Crystal & System & Theory & Remark & Molecular adsorption energy (negative if bound) [eV] \\
\hline
bare Ru(0001) & CF3COOH adsorbed, 1.01 nm² cell & optB88-vdW//r2SCAN+rVV10 & not checked against measurements & -1.12 \\
W(110) (clean surface) & trimethoxy(propyl)silane adsorbed, 1.13 nm² cell & RPBE//r2SCAN+rVV10 & not checked against measurements; the adsorbed molecule has a nearly broken bond & 0.16 \\
amorphous Al2O3 with 7.2 OH/nm² & bis(tert-butylimido)bis(dimethylamido)molybdenum adsorbed on a full inhibitor layer of ethanol (bound by EtOH + OH* → C2H5O* + H2O; 5.4 per nm²), less one molecule per cell,, 1.11 nm² cell & r2SCAN+rVV10 & not checked against measurements; crowded by its periodic images; one patch of a glass that a learned potential made; the slab has a lower form & -1.01 \\
methyl-functionalized amorphous SiO2 (model of SiOCH) with 2.8 Si-CH3/nm² and 1.4 OH/nm² & (1,3-cyclohexadiene)(p-cymene)ruthenium adsorbed on a full inhibitor layer of acetic acid (bound by AcOH + OH* → C2H3O2* + H2O; 0.7 per nm²), 1.45 nm² cell & rev-vdW-DF2//r2SCAN+rVV10 & not checked against measurements; one patch of a glass that a learned potential made; the slab may have a lower form & -0.70 \\
Cu(111) (clean surface) & tricarbonyl(trimethylenemethane)ruthenium adsorbed on a full inhibitor layer of 2,2,6,6-tetramethyl-3,5-heptanedione (enol) (bound by Hthd → C11H19O2* + ½ H2; 1.3 per nm²), less one molecule per cell,, 1.48 nm² cell & optB88-vdW//r2SCAN+rVV10 & not checked against measurements; the inhibitors move aside, over an unknown barrier & -0.74 \\
adsorbate-free Si0.5Ge0.5(100) with p(2×2) dimer buckling & methylsilane adsorbed, 1.22 nm² cell & HSE06-D3(BJ)//r2SCAN+rVV10 & not checked against measurements; one random arrangement of the alloy & -0.74 \\
amorphous Si3N4 slab terminated by F (4.3 per nm²) and NH (4.3 per nm²) & (cyclopentadienyl)tris(dimethylamido)hafnium adsorbed, 1.16 nm² cell & ωB97M-V//r2SCAN+rVV10 & not checked against measurements; one patch of a glass that a learned potential made; the adsorbed molecule has a nearly broken bond; the slab has a lower form & -1.33 \\
amorphous HfO2 with 6.7 OH/nm² & tetrakis(dimethylamido)hafnium adsorbed on a full inhibitor layer of CF3COOH (bound by CF3COOH + OH* → C2O2F3* + H2O; 4.2 per nm²), less one molecule per cell,, 1.19 nm² cell & ωB97M-V//r2SCAN+rVV10 & not checked against measurements; one patch of a glass that a learned potential made & -1.01 \\
TiN(100) (clean surface) & MoCl5 adsorbed on a full inhibitor layer of hexanethiol (bound by HexSH → C6H13S* + ½ H2; 5.6 per nm²), 1.78 nm² cell & r2SCAN+rVV10 & not checked against measurements; the adsorbed precursor is ionized, so this holds only at about one per cell & -0.84 \\
bare Si-Co-Si-terminated CoSi2(111) surface & H2 adsorbed, 1.10 nm² cell & r2SCAN+rVV10 & not checked against measurements & -0.04 \\
amorphous RuO2 film on Ru(0001) bearing 3.8 OH/nm² (model of the native oxide on Ru) & tricarbonyl(trimethylenemethane)ruthenium adsorbed on a full inhibitor layer of acetic acid (bound by AcOH + OH* → C2H3O2* + H2O; 3.8 per nm²), 1.57 nm² cell & rev-vdW-DF2//r2SCAN+rVV10 & not checked against measurements; its electronic state is in doubt; one patch of a glass that a learned potential made & -0.74 \\
amorphous WO3 surface bearing 4.1 OH groups per square nanometer, a model of the native oxide on W metal & Hf(NO3)4 adsorbed, 1.46 nm² cell & HSE06-D3(BJ)//r2SCAN+rVV10 & not checked against measurements; one patch of a glass that a learned potential made & -1.43 \\